Formula & Symmetry & Case & Method & Remark & Energy relative to the P3m1 structure [meV/atom] \\
\hline
6H-silicon carbide & P63mc, No. 186 & P63mc starting geometry & r2SCAN & doubtful: it includes the strain energy of another functional's geometry & -0.33 \\